Calculated properties

[r²SCAN] Σ13 (31-40)[0001] symmetric tilt grain boundary in hcp Ti (remark: a lower structure may exist): nearest-neighbor Ti-Ti distance (shortest) = 2.59 Å